Simulation summary

1. polar orthorhombic (Pca21) HfO2 with Ca on 3.12% of the cation sites and compensating vacancies on 1.56% of the O sites, (001) film at -3% biaxial strain, one quasi-random Hf31CaO63 cell: r2SCAN+rVV10 (remark: not checked against measurements) lattice constant a 5.078 Å, lattice constant b 4.871 Å, lattice constant c 5.169 Å
2. Mg₅Tl₂ (space group Ibam), c < a < b setting: r²SCAN lattice constant a 7.295 Å, lattice constant b 14.104 Å, lattice constant c 6.243 Å
3. cubic rocksalt (B1) AlN with lithium and titanium substituting 4.17% and 8.33% of the cations, respectively, fully relaxed, single Al₄₂Ti₄Li₂N₄₈ SQS: LDA (remark: not checked against measurements) lattice constant a 4.035 Å
4. B1-phase Al₀.₇₅Sc₀.₂₅N with Y occupying 16.7% of cation sites, fully relaxed, single Al₂₈Sc₁₂Y₈N₄₈ SQS: GGA-PBEsol (remark: not checked against measurements) lattice constant a 4.338 Å
5. wz-Al₀.₆₇Sc₀.₃₃N with a cation-site La concentration of 2.08%, fully relaxed, single Al₃₁Sc₁₆LaN₄₈ SQS: r2SCAN+rVV10 (remark: not checked against measurements) lattice constant a 3.279 Å, lattice constant c 5.015 Å
6. zinc blende Al0.75Sc0.25N with In on 12.5% of the cation sites, stress-free, one quasi-random Al30Sc12In6N48 cell: LDA (remark: not checked against measurements) lattice constant a 4.528 Å
7. AlN in the flat-layer P6_3/mmc-type hexagonal structure (planarity imposed), with Zn on 8.33% and Si on 8.33% of cation sites, fully relaxed, single Al₄₀Zn₄Si₄N₄₈ SQS: r2SCAN+rVV10 (remark: not checked against measurements) lattice constant a 3.284 Å, lattice constant c 4.173 Å
8. polar orthorhombic (Pca21) ZrO2 with Zn on 3.12% of the cation sites and compensating vacancies on 1.56% of the O sites, (111) film at +2% biaxial strain, one quasi-random Zr31ZnO63 cell: LDA (remark: not checked against measurements) lattice constant a 5.253 Å, lattice constant b 5.055 Å, lattice constant c 5.069 Å